A (20-21) slab of BaMg<sub>2</sub>P<sub>2</sub> (space group No. 164) was studied in r²SCAN, where its surface energy equals 0.68 J/m².
Within r²SCAN, a (0 0 1) slab of lithium ditungstate (space group No. 2) is found to have a surface energy of 0.36 J/m².
Within r²SCAN, a (1 1 0) slab of ordered CsSe<sub>0.5</sub>S<sub>0.5</sub> (space group No. 14) is found to have a surface energy of 0.13 J/m².
A (0 0 1) slab of FePtSb<sub>4</sub> (space group No. 10) was studied in r²SCAN, where its surface energy equals 0.96 J/m².
Within r²SCAN, a (1 0 -4) slab of BaZnAs<sub>2</sub>O<sub>7</sub> (space group No. 14) is found to have a surface energy of 0.67 J/m².
Within r²SCAN, a (1 1 0) slab of trirutile magnesium antimonate is found to have a surface energy of 1.40 J/m².
A (0 1 0) slab of Sr<sub>2</sub>CuGeSi<sub>2</sub> (space group No. 69) was studied in r²SCAN, where its surface energy equals 1.16 J/m².
Within r²SCAN, the (311) surface of Zr3Cu2Zn (space group Fd-3m) is found to have a surface energy of 1.84 J/m².
Within r²SCAN, a (1 1 0) slab of NbRu<sub>2</sub>Be (space group No. 225) is found to have a surface energy of 2.52 J/m².
Within r2SCAN+rVV10, the (110) surface of MgHgS2 (space group I-42d) is found to have a surface energy of 0.56 J/m².
The (20-1) surface of ZrW2O8 (space group C2/c) was studied in r²SCAN (remark: perhaps lowered by a distortion), where its surface energy equals 0.78 J/m².
Within r²SCAN, a (1 1 1) slab of GdFe<sub>2</sub>GeC (space group No. 63) is found to have a surface energy of 1.84 J/m².
Within r²SCAN, a (0 1 0) slab of ZnIn<sub>2</sub>SnN<sub>4</sub> (space group No. 31) is found to have a surface energy of 1.50 J/m².
Within r²SCAN, the (10-12) surface of Ti3Mn2Rh (space group P-3m1) is found to have a surface energy of 2.07 J/m².
A (1 0 3) slab of PbPo<sub>2</sub> (space group No. 140) was studied in r2SCAN+rVV10, where its surface energy equals 0.40 J/m².
A (0 1 0) slab of Cr<sub>2</sub>AlB<sub>2</sub> MAB phase was studied in r²SCAN, where its surface energy equals 2.37 J/m².
Within r²SCAN, a (0001) slab of Zr<sub>2</sub>GaC MAX phase is found to have a surface energy of 2.02 J/m².
A (1 1 1) slab of Th<sub>5</sub>Si<sub>4</sub> (space group No. 92) was studied in r²SCAN, where its surface energy equals 1.35 J/m².
Within r²SCAN, a (11-20) slab of RbHgAs (space group No. 194) is found to have a surface energy of 0.33 J/m².
Within r2SCAN+rVV10, a (2 0 -1) slab of Sr<sub>2</sub>Pd<sub>2</sub>Sb (space group No. 15) is found to have a surface energy of 0.95 J/m².
Within r²SCAN, a (1 0 0) slab of η-Mo<sub>4</sub>O<sub>11</sub> is found to have a surface energy of 0.66 J/m².
Within r2SCAN+rVV10, a (1 2 0) slab of beta-zinc molybdate is found to have a surface energy of 0.93 J/m².
As measured, Sn (I41/amd) has a mean surface energy of 0.685 J/m² (in Sn vapour, wire stretching). Within r2SCAN+rVV10, a (1 0 0) slab of β-tin (space group No. 141) (remark: perhaps lowered by a distortion) is found to have a surface energy of 0.75 J/m².
Within r2SCAN+rVV10, a (01-11) slab of Ir<sub>2</sub>Pt (space group No. 164) is found to have a surface energy of 2.60 J/m².
A (1 1 1) slab of TiCoBi (space group No. 216) (non-spin-polarized) was studied in r2SCAN+rVV10 (remark: may be polar), where its surface energy equals 1.93 J/m².
A (1 1 0) slab of In<sub>7</sub>IrSe<sub>20</sub> (space group No. 1) was studied in r2SCAN+rVV10, where its surface energy equals 0.21 J/m².
Within r²SCAN, a (2 1 0) slab of BaTi<sub>4</sub>O<sub>6</sub> (space group No. 123) is found to have a surface energy of 1.30 J/m².
Within r²SCAN, a (0 0 1) slab of Y<sub>2</sub>Cu<sub>2</sub>In (space group No. 127) is found to have a surface energy of 1.35 J/m².
The (041) surface of BaAg4Ga2 (space group Cmmm) was studied in r²SCAN, where its surface energy equals 0.74 J/m².
The (113) surface of Pd15InBi4 (space group P4/mmm) was studied in r²SCAN, where its surface energy equals 1.08 J/m².
A (1 -1 0) slab of Bi<sub>16</sub>O<sub>16</sub>(SO<sub>3</sub>)<sub>7</sub>(SeO<sub>3</sub>) (space group No. 1) was studied in r²SCAN, where its surface energy equals 0.37 J/m².
Within r²SCAN, a (11-20) slab of Ni<sub>2</sub>ZnSi<sub>2</sub> (space group No. 164) (non-spin-polarized) is found to have a surface energy of 1.32 J/m².